First-principles data

V_O in a-In-Ga-Zn-O (In:Ga:Zn = 5:1:6), 162-atom sample no. 6; HISS (remark: a learned potential made the glass; not checked against measurements); Ec − E(+2/0), lowest-energy site for each charge state: 0.09 eV